Simulation summary

crystal  symmetry  system  method  result
Ga6Al3As5TeSb3  No. 157  middle pair  r2SCAN  cell parameter a 7.249 Å; lattice parameter c 20.44 Å; minimum distance between the two tellurium atoms 6.537 Å
Sn6Ge5Si5  No. 156  Ge-site In (site 1 of 5), 1 in 15  r2SCAN  cell parameter a 4.195 Å; lattice parameter c 27.79 Å; avg. dopant–NN distance (4 neighbors) 2.684 Å; relative change in volume per atom 0.809 %
Po2Bi2Se  R-3m  Cl substituting for Se, 1 in 7  r2SCAN+D3(BJ)  cell parameter a 4.398 Å; lattice parameter c 30.77 Å; avg. dopant–NN distance (6 neighbors) 3.202 Å; relative change in volume per atom 0.207 %
Pd3CuGa2  No. 123  -  r2SCAN  cell parameter a 3.136 Å; lattice parameter c 8.551 Å; ρ_calc 10.31 g/cm^3; average distance from each atom to its closest neighbor 2.611 Å; minimum distance between any two atoms 2.585 Å
Rh3NiZn4  No. 123  Zn-site Ga (14-fold site), 6.25% Ga  r2SCAN  cell parameter a 2.968 Å; lattice parameter c 11.71 Å; avg. dopant–NN distance (14 neighbors) 2.696 Å; relative change in volume per atom 0.126 %
bridgmanite (MgSiO3)  -  Mg-site As, 1 in 8  HSE06  cell parameter a 4.956 Å; lattice parameter b 6.885 Å; lattice parameter c 4.854 Å; avg. dopant–NN distance (8 neighbors) 2.385 Å; relative change in volume per atom 2.444 %
HfSb  No. 198  Hf-site Zr, 1 in 16  r2SCAN  cell parameter a 5.615 Å; avg. dopant–NN distance (13 neighbors) 3.218 Å; relative change in volume per atom 0.217 %
α-UO3  No. 164  O-site N (2-fold site), 1 in 27  PBEsol  cell parameter a 3.761 Å; lattice parameter c 4.127 Å; avg. dopant–NN distance (2 neighbors) 2.090 Å; relative change in volume per atom 0.241 %
GeSiC3  Cm  -  r2SCAN  cell parameter a 10.36 Å; lattice parameter b 2.869 Å; lattice parameter c 7.647 Å
scheelite-type BaMoO4  I41/a  Ru substituting for Mo, 1 in 8  r2SCAN  cell parameter a 5.611 Å; lattice parameter c 12.77 Å; avg. dopant–NN distance (4 neighbors) 1.772 Å; relative change in volume per atom -0.045 %
Zr2S  No. 164  -  r2SCAN  cell parameter a 3.528 Å; lattice parameter c 5.657 Å; ρ_calc 5.841 g/cm^3; average distance from each atom to its closest neighbor 2.586 Å; minimum distance between any two atoms 2.586 Å
cubic Laves phase NbCr2  -  Cr-site Pb, 1 in 16  r2SCAN  cell parameter a 6.995 Å; avg. dopant–NN distance (6 neighbors) 2.658 Å; relative change in volume per atom 3.550 %